Simulation summary

rev-vdW-DF2 run on TaI4 adsorbed on N-terminated ε-TaN(10-11) (remark: some starts fell apart, so it may be short-lived) finished: d(Ta_ads–N_surf), shortest = 2.00 Å, nearest-neighbour distance from adsorbate Ta to surface Ta = 2.80 Å, d(I_ads–Ta_surf), shortest = 2.82 Å, maximum Ta–I bond distance in the adsorbate = 3.12 Å